DFT results

- Cs2LiCl3 (C2/c): r2SCAN+rVV10 minimum lithium–chlorine bond distance d_min 2.35 angstrom, minimum cesium–chlorine bond distance d_min 3.41 angstrom
- K2NpO2Cl4 (C2/m): r2SCAN+U minimum neptunium–oxygen bond distance d_min 1.75 angstrom, minimum neptunium–chlorine bond distance d_min 2.67 angstrom, minimum potassium–chlorine bond distance d_min 3.25 angstrom
- HgGa2Cl8 (C2/m): r2SCAN+rVV10 minimum gallium–chlorine bond distance d_min 2.13 angstrom, minimum mercury–chlorine bond distance d_min 2.67 angstrom
- AgZn (Cmcm): r²SCAN Zn–Zn nearest-neighbor distance 2.57 angstrom, minimum silver–zinc bond distance d_min 2.69 angstrom
- FeNb4Se8 (P63/mmc): r²SCAN minimum iron–selenium bond distance d_min 2.57 angstrom, minimum niobium–selenium bond distance d_min 2.57 angstrom
- RbLi3Te2 (C2/m): r2SCAN+rVV10 minimum lithium–tellurium bond distance d_min 2.61 angstrom, Li–Li nearest-neighbor distance 2.67 angstrom, minimum rubidium–tellurium bond distance d_min 3.75 angstrom
- Sr5Ag4Zn (P4/mmm): r²SCAN minimum strontium–zinc bond distance d_min 3.36 angstrom, minimum strontium–silver bond distance d_min 3.37 angstrom
- Re2P5 (P-1): r²SCAN P–P nearest-neighbor distance 2.10 angstrom, minimum rhenium–phosphorus bond distance d_min 2.27 angstrom
- Hf5Rh6In (Immm): r²SCAN minimum hafnium–rhodium bond distance d_min 2.76 angstrom, minimum rhodium–indium bond distance d_min 2.85 angstrom
- CsBa2Nb3O10 (P4/mmm): r²SCAN minimum niobium–oxygen bond distance d_min 1.75 angstrom, minimum barium–oxygen bond distance d_min 2.76 angstrom, minimum cesium–oxygen bond distance d_min 3.22 angstrom
- C15H5BBr2Cl4F2N2O (P-1): r2SCAN+rVV10 minimum carbon–bromine bond distance d_min 1.85 angstrom
- Ni3Pd2AuSe8 (R3m): r²SCAN minimum nickel–selenium bond distance d_min 2.42 angstrom, minimum palladium–selenium bond distance d_min 2.47 angstrom, minimum gold–selenium bond distance d_min 2.49 angstrom